Bi6Sb2SeSTe10 (P1) | r2SCAN+D3(BJ)-ATM (remark: doubtful: it includes the strain energy of another functional's geometry) | formation energy referenced to the Cm phases of Bi3SbSeTe5 and Bi3SbSTe5: 0.058 meV per atom